Simulation summary

According to r²SCAN, a (100) surface slab of potassium manganese fluoride (t ≈ 9 Å, outermost F atoms replaced with Cl) has a VBM depth below vacuum of 5.87 eV.
At the PBEsol level, the (010) RhSc3 surface (space group Pnma, no. 62) (film thickness 8.4 Å) shows a density of electronic states g(E) within roughly 0.2 eV on either side of the Fermi level of 1.456 states/eV per atom.
According to HSE03, Ba3KNb4O12 (space group P4/mmm, no. 123) has a density of electronic states g(E) within roughly 0.4 eV on either side of the Fermi level of 0.205 states/eV per atom.
At the r2SCAN+rVV10 level, a neutral Cr vacancy defect (VCr) in CrIr6Ti (space group P4/mmm, no. 123) (supercell size: 32 atoms) shows a density of electronic states g(E) within roughly 0.4 eV on either side of the Fermi level of 0.836 states/eV per atom, a degree of spin polarisation around EF of 14.57 %, a total spin moment ms of the cell of 2.667 μ_B and a largest atomic spin magnetic moment of 2.022 μ_B.